Density: theory against experiment

Bi2Ge2Te5 (P-3m1): expt.: 7.17 g/cm³ (trigonal, 293 K, calculated from lattice parameters); 7.28 g/cm³ (trigonal, 87 K, calculated from lattice parameters) | calculated: r2SCAN+D4 6.81 g/cm³; r²SCAN 6.62 g/cm³; LDA 7.58 g/cm³; HSE06+D3 7.64 g/cm³
La3Rh4Ge4 (Immm): expt.: 8.32 g/cm³ (U3Ni4Si4 type) | calculated: GGA-PBEsol 8.47 g/cm³; r²SCAN 8.24 g/cm³
Yb2Co17 (P63/mmc): expt.: 9.248 g/cm³ (Th2Ni17 type, X-ray density) | calculated: r²SCAN 9.47 g/cm³
orthorhombic SiAs2 (Pbam): expt.: 4.3 g/cm³ | calculated: rev-vdW-DF2 4.24 g/cm³; r²SCAN 3.98 g/cm³; HSE06+D3 4.175 g/cm³; r2SCAN+D4 4.2 g/cm³; r2SCAN+rVV10 4.23 g/cm³